First-principles data

When the Hf_Al–Hf_Al center in sapphire (alumina) (lowest formation energy configuration for each q) is calculated with DD-r²SCAN (remark: the spin is unsure; the supercell may bias an open shell's anisotropy; not checked against measurements), the dE_f/dε for biaxial strain in the (001) plane, tension positive, q = 0 is -573 meV/%, the strain sensitivity of the defect formation energy under [100] uniaxial tensile stress, signed minimum over orientations (q = 0) is -247 meV/% and the highest slope of formation energy vs. tensile strain among defect orientations, uniaxial stress along [100], charge 0 is -175 meV/%. We ran DFT-r2SCAN on a Re dopant on a Sn site in rutile SnO2 (space group P4_2/mnm, #136) (most favourable atomic arrangement for each defect charge) (remark: the supercell may bias an open shell's anisotropy; not checked against measurements) and found that its strain derivative of the defect formation energy, dE_f/dε, for biaxial tension in the (001) plane, q = +2, E_F at the VBM is 109 meV/% and its rate of change of formation energy with axial tensile strain, stress applied along [100] only, charge +2, electron chemical potential at the valence band maximum is 22 meV/%. We ran DFT-HSE06 on Co_Y in cubic yttrium oxide (lowest formation energy configuration for each q) (remark: the supercell may bias an open shell's anisotropy; not checked against measurements) and found that its strain derivative of the defect formation energy, dE_f/dε, for biaxial tension in the (001) plane, q = -1, E_F at the VBM is 52 meV/%, its dE_f/dε for uniaxial stress ∥ [110] (ε > 0 in tension, q = -1, E_F = E_VBM, min. over orientations) is 5 meV/% and its max. dE_f/dε over orientations (uniaxial stress ∥ [110], tensile ε > 0, q = -1, E_F = E_VBM) is 36 meV/%.